DFT results

Calculations on holes in the valence band of B1 O4 V1 (#82) with r²SCAN+SOC yield a thermopower at 900 K for a doping level of 1e+18 cm⁻³ of 888 μV/K, a thermopower at 900 K for a doping level of 1e+19 cm⁻³ of 690 μV/K, a thermopower at 900 K for a doping level of 1e+20 cm⁻³ of 491 μV/K and a thermopower at 900 K for a doping level of 1e+21 cm⁻³ of 293 μV/K. Calculations on conduction-band electrons in ullmannite-type BiIrSe with r²SCAN+SOC (remark: The undoped crystal's own electrons and holes change the coefficient by 10 μV/K or more up to 10¹⁸ per cm³ at 600 K and up to 10¹⁹ at 900 K, and the second set's often at heavier doping and lower temperature too. Those values hang on the gap, and on giving electrons and holes the same relaxation time. r2SCAN usually makes a gap too narrow. HSE06 gives these bands a gap of 1.00 eV) yield a thermopower at 900 K for a doping level of 1e+18 cm⁻³ of -75 μV/K, a thermopower at 900 K for a doping level of 1e+19 cm⁻³ of -362 μV/K, a thermopower at 900 K for a doping level of 1e+20 cm⁻³ of -315 μV/K and a thermopower at 900 K for a doping level of 1e+21 cm⁻³ of -156 μV/K. With HSE06+SOC, we obtain for conduction-band electrons in B4 Bi2 Ca1 O10 (#2) a thermopower at 900 K for a doping level of 1e+18 cm⁻³ of -727 μV/K, a thermopower at 900 K for a doping level of 1e+19 cm⁻³ of -529 μV/K, a thermopower at 900 K for a doping level of 1e+20 cm⁻³ of -330 μV/K and a thermopower at 900 K for a doping level of 1e+21 cm⁻³ of -125 μV/K. Calculations on electrons in ZnGeAsP (Cc) with HSE06+SOC yield a thermopower at 900 K for a doping level of 1e+18 cm⁻³ of -673 μV/K, a thermopower at 900 K for a doping level of 1e+19 cm⁻³ of -476 μV/K, a thermopower at 900 K for a doping level of 1e+20 cm⁻³ of -287 μV/K and a thermopower at 900 K for a doping level of 1e+21 cm⁻³ of -130 μV/K. With r²SCAN+SOC, we obtain for holes in BiWSbO6 (C2) a thermopower at 900 K for a doping level of 1e+18 cm⁻³ of 766 μV/K, a thermopower at 900 K for a doping level of 1e+19 cm⁻³ of 567 μV/K, a thermopower at 900 K for a doping level of 1e+20 cm⁻³ of 369 μV/K and a thermopower at 900 K for a doping level of 1e+21 cm⁻³ of 174 μV/K. With HSE06+SOC, we obtain for conduction-band electrons in Pd4 Sb4 Ti1 Zr2 (#121) a thermopower at 900 K for a doping level of 1e+18 cm⁻³ of -203 μV/K, a thermopower at 900 K for a doping level of 1e+19 cm⁻³ of -489 μV/K, a thermopower at 900 K for a doping level of 1e+20 cm⁻³ of -323 μV/K and a thermopower at 900 K for a doping level of 1e+21 cm⁻³ of -153 μV/K. With HSE06+SOC, we obtain for holes in SrAg2S2 (P-3m1) a thermopower at 900 K for a doping level of 1e+18 cm⁻³ of 766 μV/K, a thermopower at 900 K for a doping level of 1e+19 cm⁻³ of 568 μV/K, a thermopower at 900 K for a doping level of 1e+20 cm⁻³ of 371 μV/K and a thermopower at 900 K for a doping level of 1e+21 cm⁻³ of 183 μV/K. Calculations on conduction-band electrons in Cu2 In1 O4 Y1 (#164) with HSE06+SOC yield a thermopower at 900 K for a doping level of 1e+18 cm⁻³ of -564 μV/K, a thermopower at 900 K for a doping level of 1e+19 cm⁻³ of -366 μV/K and a thermopower at 900 K for a doping level of 1e+20 cm⁻³ of -175 μV/K. Calculations on conduction-band electrons in Ba1 O5 Se2 (#14) with r²SCAN+SOC yield a thermopower at 900 K for a doping level of 1e+18 cm⁻³ of -774 μV/K, a thermopower at 900 K for a doping level of 1e+19 cm⁻³ of -575 μV/K, a thermopower at 900 K for a doping level of 1e+20 cm⁻³ of -377 μV/K and a thermopower at 900 K for a doping level of 1e+21 cm⁻³ of -178 μV/K. Calculations on holes in Ti2Sn (P63/mmc) with r²SCAN+SOC (remark: The undoped crystal's own electrons and holes change the coefficient by 10 μV/K or more up to 10²¹ per cm³ at 300 K, up to 10²¹ at 600 K and up to 10²¹ at 900 K, and the second set's often at heavier doping and lower temperature too. Those values hang on the overlap, and on giving electrons and holes the same relaxation time. HSE06 gives these bands no gap) yield a thermopower at 900 K for a doping level of 1e+18 cm⁻³ of 8 μV/K, a thermopower at 900 K for a doping level of 1e+19 cm⁻³ of 8 μV/K, a thermopower at 900 K for a doping level of 1e+20 cm⁻³ of 11 μV/K and a thermopower at 900 K for a doping level of 1e+21 cm⁻³ of 34 μV/K. Calculations on conduction-band electrons in F1 O10 Rb2 Sc1 Si4 (#87) with r²SCAN+SOC yield a thermopower at 900 K for a doping level of 1e+18 cm⁻³ of -591 μV/K, a thermopower at 900 K for a doping level of 1e+19 cm⁻³ of -395 μV/K, a thermopower at 900 K for a doping level of 1e+20 cm⁻³ of -216 μV/K and a thermopower at 900 K for a doping level of 1e+21 cm⁻³ of -111 μV/K. Calculations on conduction-band electrons in Mg2 O3 Zn1 (#164) with r²SCAN+SOC yield a thermopower at 900 K for a doping level of 1e+18 cm⁻³ of -499 μV/K, a thermopower at 900 K for a doping level of 1e+19 cm⁻³ of -303 μV/K and a thermopower at 900 K for a doping level of 1e+20 cm⁻³ of -129 μV/K. With HSE06+SOC, we obtain for electrons in Sr2GaSbO6 (I4/m) a thermopower at 900 K for a doping level of 1e+18 cm⁻³ of -477 μV/K, a thermopower at 900 K for a doping level of 1e+19 cm⁻³ of -282 μV/K and a thermopower at 900 K for a doping level of 1e+20 cm⁻³ of -113 μV/K. With HSE06+SOC, we obtain for holes in the valence band of Ca1 Ga2 S2 Se2 (#66) a thermopower at 900 K for a doping level of 1e+18 cm⁻³ of 679 μV/K, a thermopower at 900 K for a doping level of 1e+19 cm⁻³ of 481 μV/K, a thermopower at 900 K for a doping level of 1e+20 cm⁻³ of 286 μV/K and a thermopower at 900 K for a doping level of 1e+21 cm⁻³ of 118 μV/K. Calculations on conduction-band electrons in Ag1 F1 Se1 Sr1 (#129) with r²SCAN+SOC yield a thermopower at 900 K for a doping level of 1e+18 cm⁻³ of -492 μV/K, a thermopower at 900 K for a doping level of 1e+19 cm⁻³ of -297 μV/K and a thermopower at 900 K for a doping level of 1e+20 cm⁻³ of -126 μV/K. Calculations on holes in the valence band of Ba6 O18 Sc2 W3 (#166) with HSE06+SOC yield a thermopower at 900 K for a doping level of 1e+18 cm⁻³ of 862 μV/K, a thermopower at 900 K for a doping level of 1e+19 cm⁻³ of 664 μV/K, a thermopower at 900 K for a doping level of 1e+20 cm⁻³ of 466 μV/K and a thermopower at 900 K for a doping level of 1e+21 cm⁻³ of 266 μV/K. With HSE06+SOC, we obtain for holes in Sr2MgMoO6 (I4/m) a thermopower at 900 K for a doping level of 1e+18 cm⁻³ of 841 μV/K, a thermopower at 900 K for a doping level of 1e+19 cm⁻³ of 643 μV/K, a thermopower at 900 K for a doping level of 1e+20 cm⁻³ of 445 μV/K and a thermopower at 900 K for a doping level of 1e+21 cm⁻³ of 248 μV/K. With r²SCAN+SOC, we obtain for holes in MgHg3S4 (P-43m) (remark: The undoped crystal's own electrons and holes change the coefficient by 10 μV/K or more up to 10¹⁹ per cm³ at 900 K, and the second set's often at heavier doping and lower temperature too. Those values hang on the gap, and on giving electrons and holes the same relaxation time. r2SCAN usually makes a gap too narrow. HSE06 gives these bands a gap of 1.36 eV) a thermopower at 900 K for a doping level of 1e+18 cm⁻³ of 177 μV/K, a thermopower at 900 K for a doping level of 1e+19 cm⁻³ of 548 μV/K, a thermopower at 900 K for a doping level of 1e+20 cm⁻³ of 364 μV/K and a thermopower at 900 K for a doping level of 1e+21 cm⁻³ of 175 μV/K. Calculations on electrons in La3NbO7 (Cmcm) with r²SCAN+SOC yield a thermopower at 900 K for a doping level of 1e+18 cm⁻³ of -760 μV/K, a thermopower at 900 K for a doping level of 1e+19 cm⁻³ of -561 μV/K, a thermopower at 900 K for a doping level of 1e+20 cm⁻³ of -363 μV/K and a thermopower at 900 K for a doping level of 1e+21 cm⁻³ of -166 μV/K. Calculations on conduction-band electrons in Cd1 Li2 S4 Si1 (#31) with r²SCAN+SOC yield a thermopower at 900 K for a doping level of 1e+18 cm⁻³ of -512 μV/K, a thermopower at 900 K for a doping level of 1e+19 cm⁻³ of -318 μV/K and a thermopower at 900 K for a doping level of 1e+20 cm⁻³ of -154 μV/K. With HSE06+SOC, we obtain for electrons in CaPt3O6 (Cmmm) a thermopower at 900 K for a doping level of 1e+18 cm⁻³ of 104 μV/K, a thermopower at 900 K for a doping level of 1e+19 cm⁻³ of -529 μV/K, a thermopower at 900 K for a doping level of 1e+20 cm⁻³ of -384 μV/K and a thermopower at 900 K for a doping level of 1e+21 cm⁻³ of -196 μV/K. Calculations on holes in the valence band of H26 Mg7 Sr6 (#12) with r²SCAN+SOC yield a thermopower at 900 K for a doping level of 1e+18 cm⁻³ of 711 μV/K, a thermopower at 900 K for a doping level of 1e+19 cm⁻³ of 513 μV/K, a thermopower at 900 K for a doping level of 1e+20 cm⁻³ of 314 μV/K and a thermopower at 900 K for a doping level of 1e+21 cm⁻³ of 111 μV/K. Calculations on conduction-band electrons in Na2 O6 Si2 Zn1 (#43) with HSE06+SOC yield a thermopower at 900 K for a doping level of 1e+18 cm⁻³ of -541 μV/K, a thermopower at 900 K for a doping level of 1e+19 cm⁻³ of -344 μV/K and a thermopower at 900 K for a doping level of 1e+20 cm⁻³ of -162 μV/K. With r²SCAN+SOC, we obtain for conduction-band electrons in Ba1 Pb1 Zn1 (#194) (remark: The undoped crystal's own electrons and holes change the coefficient by 10 μV/K or more up to 10²¹ per cm³ at 300 K, up to 10²¹ at 600 K and up to 10²¹ at 900 K, and the second set's often at heavier doping and lower temperature too. Those values hang on the overlap, and on giving electrons and holes the same relaxation time. r2SCAN can close a real gap. HSE06 gives these bands no gap) a thermopower at 900 K for a doping level of 1e+18 cm⁻³ of -53 μV/K, a thermopower at 900 K for a doping level of 1e+19 cm⁻³ of -54 μV/K, a thermopower at 900 K for a doping level of 1e+20 cm⁻³ of -61 μV/K and a thermopower at 900 K for a doping level of 1e+21 cm⁻³ of -87 μV/K. With HSE06+SOC, we obtain for holes in the valence band of Na1 Nb1 O2 (#194) a thermopower at 900 K for a doping level of 1e+18 cm⁻³ of 603 μV/K, a thermopower at 900 K for a doping level of 1e+19 cm⁻³ of 405 μV/K, a thermopower at 900 K for a doping level of 1e+20 cm⁻³ of 216 μV/K and a thermopower at 900 K for a doping level of 1e+21 cm⁻³ of 84 μV/K. Calculations on holes in the valence band of La4 N2 Se3 (#15) with r²SCAN+SOC yield a thermopower at 900 K for a doping level of 1e+18 cm⁻³ of 790 μV/K, a thermopower at 900 K for a doping level of 1e+19 cm⁻³ of 592 μV/K, a thermopower at 900 K for a doping level of 1e+20 cm⁻³ of 394 μV/K and a thermopower at 900 K for a doping level of 1e+21 cm⁻³ of 198 μV/K. With r²SCAN+SOC, we obtain for holes in the valence band of Ag2 Ge1 S1 Se2 (#36) (remark: The undoped crystal's own electrons and holes change the coefficient by 10 μV/K or more up to 10¹⁸ per cm³ at 600 K and up to 10¹⁹ at 900 K, and the second set's often at heavier doping and lower temperature too. Those values, of which some even have their sign reversed, hang on the gap, and on giving electrons and holes the same relaxation time. r2SCAN usually makes a gap too narrow. HSE06 gives these bands a gap of 1.05 eV) a thermopower at 900 K for a doping level of 1e+18 cm⁻³ of -164 μV/K, a thermopower at 900 K for a doping level of 1e+19 cm⁻³ of 302 μV/K, a thermopower at 900 K for a doping level of 1e+20 cm⁻³ of 292 μV/K and a thermopower at 900 K for a doping level of 1e+21 cm⁻³ of 142 μV/K. Calculations on conduction-band electrons in Mg1 P4 (#14) with r²SCAN+SOC (remark: The undoped crystal's own electrons and holes change the coefficient by 10 μV/K or more up to 10¹⁸ per cm³ at 900 K, and the second set's often at heavier doping and lower temperature too. Those values hang on the gap, and on giving electrons and holes the same relaxation time. r2SCAN usually makes a gap too narrow. HSE06 gives these bands a gap of 1.20 eV) yield a thermopower at 900 K for a doping level of 1e+18 cm⁻³ of -285 μV/K, a thermopower at 900 K for a doping level of 1e+19 cm⁻³ of -415 μV/K, a thermopower at 900 K for a doping level of 1e+20 cm⁻³ of -232 μV/K and a thermopower at 900 K for a doping level of 1e+21 cm⁻³ of -69 μV/K. With r²SCAN+SOC, we obtain for holes in the valence band of Fe1 Ge1 S1 (#14) (remark: The undoped crystal's own electrons and holes change the coefficient by 10 μV/K or more up to 10¹⁹ per cm³ at 600 K and up to 10²⁰ at 900 K, and the second set's often at heavier doping and lower temperature too. Those values, of which some even have their sign reversed, hang on the gap, and on giving electrons and holes the same relaxation time. r2SCAN usually makes a gap too narrow) a thermopower at 900 K for a doping level of 1e+18 cm⁻³ of -149 μV/K, a thermopower at 900 K for a doping level of 1e+19 cm⁻³ of -123 μV/K, a thermopower at 900 K for a doping level of 1e+20 cm⁻³ of 141 μV/K and a thermopower at 900 K for a doping level of 1e+21 cm⁻³ of 262 μV/K. With HSE06+SOC, we obtain for conduction-band electrons in Se4 Sn5 Te1 (#12) a thermopower at 900 K for a doping level of 1e+18 cm⁻³ of -3 μV/K, a thermopower at 900 K for a doping level of 1e+19 cm⁻³ of -43 μV/K, a thermopower at 900 K for a doping level of 1e+20 cm⁻³ of -173 μV/K and a thermopower at 900 K for a doping level of 1e+21 cm⁻³ of -78 μV/K. Calculations on holes in the valence band of N6 W1 Zr3 (#36) with HSE06+SOC yield a thermopower at 900 K for a doping level of 1e+18 cm⁻³ of 772 μV/K, a thermopower at 900 K for a doping level of 1e+19 cm⁻³ of 574 μV/K, a thermopower at 900 K for a doping level of 1e+20 cm⁻³ of 376 μV/K and a thermopower at 900 K for a doping level of 1e+21 cm⁻³ of 184 μV/K. With HSE06+SOC, we obtain for conduction-band electrons in Al2 Pb1 S4 (#66) a thermopower at 900 K for a doping level of 1e+18 cm⁻³ of -665 μV/K, a thermopower at 900 K for a doping level of 1e+19 cm⁻³ of -467 μV/K, a thermopower at 900 K for a doping level of 1e+20 cm⁻³ of -272 μV/K and a thermopower at 900 K for a doping level of 1e+21 cm⁻³ of -107 μV/K.